Compound  Symmetry  System  Functional  Ionization energy [eV]
Rb2HOCl  P2_1/m, #11  (010)-oriented surface, 6.6 Å thick layer  r2SCAN meta-GGA  4.43